slab model of the orthorhombic Pca21 Hf0.5Zr0.5O2 (100) surface (free-standing, 4 cation layers), c as the polar axis, Hf and Zr alternating plane by plane, 2 O removed from each face of the 26 Å² slab cell with 2 F added for each one / r2SCAN+rVV10 (remark: not checked against measurements; the bare film is only metastable) / energy change from the bare film (per O replaced by 2 F, taking up HF and giving off H2O, negative if favorable) -2.323 eV / change in ionisation energy from the bare film (from the bulk band edge, mean of both faces) 1.62 eV
amorphous oxide of Ga and Zn in the atomic ratio 2:1, Ga atom (bonded to 4 O and 1 H; to 5 O without the defect; 1.90 Å from the defect) at an O vacancy holding one H (charge -1; as H on metal; the missing O was bonded to 2 Ga and 2 Zn; nearest metals Ga at 1.6 Å, Ga at 2.1 Å, Zn at 2.4 Å, Zn at 3.3 Å and Zn at 3.4 Å) / r²SCAN (remark: not checked against measurements; a learned potential made the glass; metals trap two of the electrons; includes a lasting rearrangement of the glass; without the cell's charged background, about 0.2 eV higher per unit of positive charge; with the core hole its sign may differ) / initial-state Ga 1s binding-energy shift (relative to its element's mean in the defect-free film) 0.29 eV / initial-state Ga 1s binding-energy shift (relative to the same atom without the defect) 0.51 eV
Si(111), with one OH on each top Si atom, ordered monolayer of the silanetriol C10H7F17O3Si (O-H* + R-Si(OH)3 → O-Si(OH)2R* + H2O, R = 1H,1H,2H,2H-perfluorodecyl), 2.61 molecules per nm², 1 per cell / rev-vdW-DF2 (remark: this kind of calculation missed its lab check; the silanes aren't cross-linked) / monolayer thickness (from the uncoated surface's top atom to the molecules', not counting H) 11.4 Å
otherwise H-capped (11-20) surface of the 4H polytype of SiC, reaction Si2H6(g) → SiH3* + SiH3* (dissociative adsorption; SiH3 goes to the Si atom and SiH3 to the C atom) at two bonded surface atoms (bare Si and bare C), computational cell spanning 1.07 nm^2 / r2SCAN+rVV10 / length of the new Si-Si bond in the product 2.42 Å / length of the new Si-C bond in the product 1.91 Å
boundary diffusion of H in fcc Ir along the Σ11 (113)[1-10] symmetric tilt boundary / RPBE (remark: the same calculation in r2SCAN missed its lab check) / migration barrier of the interstitial H (along [1-10]) 0.15 eV / migration barrier of the interstitial H (along [33-2]) 0.54 eV
intermediate in the aqueous cleavage of the Si-O bond of Si(OSiH3)2(O⁻)-OSiH3 (a cluster model of SiO2 in an alkali) by HF2⁻, 3 further explicit waters, etchant at 1 mol/L, associative path; at this point: adduct / B3LYP-D4/C-PCM (remark: continuum solvation is poor at so high a charge) / Si-O distance (bond to the leaving group) 1.678 Å / Si-F distance (new bond) 1.750 Å / angle between the new bond and the bond to the leaving group 88 degrees
amorphous oxide of In and Zn in the atomic ratio 1:1, O atom (neighbours Zn at 1.99 Å (which has 4 O), Zn at 1.99 Å (4 O), In at 2.16 Å (5 O), In at 2.17 Å (6 O)), defect-free, melt-quenched sample 6 / HSE06 ΔSCF on r2SCAN geometries (remark: not checked against measurements; a learned potential made the glass) / core-level O 1s binding-energy shift (relative to its element's mean in the defect-free film) -0.14 eV
clean p(2×2)-reconstructed Ge(100) surface with asymmetric dimers, band of the antisymmetric C-H stretch of CH3 bonded to N (the higher in wavenumber of 2 such; 6 modes per cell) at the reacting site after the step Hf(NEtMe)4 → Hf(NEtMe)3* + NEtMe*, slab model with a cell area of 1.3 nm² / GGA-PBEsol (remark: another conformer than in r2SCAN+rVV10; the product may have lower forms) / harmonic wavenumber (intensity-weighted mean) 2974 cm-1
amorphous oxide of In and Zn in the atomic ratio 1:2, O atom (bonded to 4 Zn; 3.11 Å from the defect) at an O vacancy (charge +2; the missing O was bonded to 2 In and 2 Zn; nearest metals Zn at 1.7 Å, In at 2.2 Å, In at 2.3 Å, Zn at 2.9 Å and Zn at 3.2 Å) / r²SCAN (remark: not checked against measurements; a learned potential made the glass; without the cell's charged background, about 0.2 eV higher per unit of positive charge; with the core hole its sign may differ) / initial-state O 1s binding-energy shift (relative to its element's mean in the defect-free film) -0.09 eV / initial-state O 1s binding-energy shift (relative to the same atom without the defect) -0.46 eV
Ta2AlC [P6_3/mmc, No. 194], vacancy-mediated migration of platinum, on the Al sublattice, in a pair with one Al vacancy / optB86b-vdW on r2SCAN geometries (remark: the same calculation in r2SCAN missed its lab check; diffusion in real samples may be far faster) / activation energy of diffusion with equilibrium vacancies (against bulk Al) 3.65 eV
V_Ge center in the near-interface region of SiO2-on-Si0.5Ge0.5(001) with Si0.5Ge0.5 strained in plane to Si, 4.9 Å from interface 2 on the Si0.5Ge0.5 side, at a site with 2 Ge and 2 Si nearest neighbours / HSE (remark: one site in one model; the defect moves or rebonds away from this site) / net spin moment (charge state -2) 0.00 μB / shortest distance across the vacancy, Si-Ge (charge state -2) 2.43 Å
AbC BcA-stacked HfSSe/SnS2 heterobilayer with HfSSe on top, ordered S-Hf-Se from the bottom, stacking listed bottom to top, anions in uppercase, layers strained to a common in-plane lattice constant / optB86b-vdW (remark: not checked against measurements; sensitive to the choice of valence shells) / energy relative to AbC AbC stacking 16.89 meV per unit cell / interlayer spacing between the facing atomic planes 3.058 Å
the reaction Ru(dmpd)2* → Ru(CH3C(CH)CHC(CH2)CH3)(dmpd)* + H* on Ru(0001) precovered with 5.0 H per nm², 1.59 nm² cell, dmpd: 2,4-dimethylpentadienyl / RPBE//rev-vdW-DF2 (remark: the search may have missed a lower arrangement of the layer; the reactant is unbound in this method, so this means little) / activation barrier from the adsorbed reactant 0.38 eV
amorphous oxide of Ga and Zn in the atomic ratio 1:2, O atom (bonded to 1 Ga and 3 Zn; 3.29 Å from the defect) at an O vacancy (charge +2; the missing O was bonded to 2 Ga and 2 Zn; nearest metals Zn at 2.1 Å, Ga at 2.2 Å, Ga at 2.5 Å, Zn at 2.6 Å and Zn at 3.1 Å) / r²SCAN (remark: not checked against measurements; a learned potential made the glass; includes a lasting rearrangement of the glass; without the cell's charged background, about 0.2 eV higher per unit of positive charge; with the core hole its sign may differ) / initial-state O 1s binding-energy shift (relative to its element's mean in the defect-free film) 0.28 eV / initial-state O 1s binding-energy shift (relative to the same atom without the defect) -0.16 eV
amorphous indium gallium zinc oxide with an atomic ratio of In:Ga:Zn = 3:1:1, O atom (bonded to 3 In and 1 Ga at 1.90 to 2.38 Å), defect-free, melt-quenched sample 6 / HSE06 on r2SCAN geometries (remark: such values missed their lab check; a learned potential made the glass) / quadrupole coupling C_Q of ¹⁷O 2.39 MHz
quartz-type GeO2, nitrogen–nitrogen complex (N_{O}–N_{O}), charge -1, spin 1/2, about C1 symmetry, nucleus: O with 2 Ge at 1.72 to 1.79 Å, 5.78 Å from the atom with the most spin / r2SCAN on HSE06 geometries (remark: this charge is never the stable one; in a test radical the isotropic part was over 25% off the all-electron value) / isotropic ¹⁷O hyperfine coupling a -8.74 MHz / axial ¹⁷O hyperfine coupling b (A∥ = a + 2b) -1.09 MHz
OH-covered wurtzite ZnO(0001) with 5.6 bridging OH groups per nm², reaction O-H* + ZrCl4 → O-ZrCl3* + HCl (first ligand exchange), 1.08 nm² simulation cell / r2SCAN+rVV10 (remark: not checked against measurements; a more strongly bound state lies off this path; the polar slab has an unscreened field) / adsorption energy before reaction (negative if bound) -3.53 eV
uncovered rutile TiO2(110), reaction H2S → SH* + H* (dissociative adsorption), 1.15 nm² simulation cell / transition-state theory on rev-vdW-DF2//r2SCAN+rVV10 (remark: r2SCAN+rVV10 missed its lab check on barriers; sensitive to the slab's thickness) / log10 of the rate constant of crossing the barrier in s⁻¹ (from the adsorbed state, 100 °C) 11.2 / log10 of the rate constant of crossing the barrier in s⁻¹ (from the adsorbed state, 200 °C) 11.4 / log10 of the rate constant of crossing the barrier in s⁻¹ (from the adsorbed state, 300 °C) 11.5 / log10 of the rate constant of crossing the barrier in s⁻¹ (from the adsorbed state, 400 °C) 11.6
a-InGaZnO4 obtained at a quenching rate of 3 K ps⁻¹, O atom (bonded to 2 Ga and 2 Zn at 1.84 to 2.14 Å), defect-free, melt-quenched sample 6 / HSE06 on r2SCAN geometries (remark: such values missed their lab check; a learned potential made the glass; the sign means little, as η is near 1) / quadrupole coupling C_Q of ¹⁷O -1.97 MHz
diffusion of the substitutional Cu–Ru-vacancy pair along the Σ3 (111)[1-10] STGB of CsCl-type RuAl / r²SCAN (remark: not checked against measurements) / migration barrier (along [1-10]) 2.63 eV / migration barrier (along [11-2]) 2.63 eV / migration barrier in the easiest direction minus the bulk's 0.36 eV / migration barrier in the easiest direction minus the bulk's, plus the segregation energy -0.50 eV
amorphous In-Zn oxide (In:Zn = 1:5), O atom (of a hydroxyl; neighbours Zn at 1.97 Å (which has 4 O), Zn at 2.01 Å (4 O), Zn at 2.06 Å (4 O); H at 1.006 Å; 1.01 Å from the defect) at interstitial H (charge +1; as a hydroxyl; nearest metals Zn at 2.2 Å, Zn at 2.3 Å, Zn at 2.4 Å, Zn at 2.5 Å and Zn at 2.6 Å), 1 eV broadening, energy scale calibrated to ZnO's measured peak / r2SCAN with half a core hole (remark: not checked against measurements; a learned potential made the glass) / peak cross-section of the O K-edge absorption (1st of 2 peaks) 1.45 Mb / peak cross-section of the O K-edge absorption (2nd of 2 peaks) 1.09 Mb
hydroxylated α-Al2O3(0001) (15.3 bridging OH/nm²), band of the antisymmetric Al-O stretch of O bonded to two Al and Hf (mixed with the skeletal bend at Al bonded to six O; antisymmetric Al-O stretch of OH bonded to two Al; one mode per cell) at the reacting site after the step O-H* + Hf(OMe)4 → O-Hf(OMe)3* + MeOH, slab model with a cell area of 1.4 nm² / GGA-PBEsol (remark: not checked against measurements; the product may have lower forms; less sure, as it couples to atoms that were held) / infrared intensity (per cell, field normal to the surface) 42 km/mol
amorphous indium gallium zinc oxide with an atomic ratio of In:Ga:Zn = 3:2:1, O vacancy with one H 3.3 Å away (charge 0; as H on metal; the missing O was bonded to 1 Ga and 3 Zn; the metals nearest to the vacant site are Ga at 1.7 Å, In at 1.9 Å, Zn at 2.2 Å, Ga at 3.3 Å and In at 3.8 Å) / HSE (remark: not checked against measurements; a learned potential made the glass) / energy relative to the mean of the two neighbouring charge states (positive if this form is never stable) 1.12 eV
gas-phase proton-transfer reaction TiF2I2 + HF → TiF3I + HI / ωB97X-D3(BJ) / activation entropy at 298 K and 1 bar (from separated reactants, singlet path) -135.6 J/(mol K) / zero-point contribution to the activation enthalpy (from separated reactants, singlet path) -7.0 kJ/mol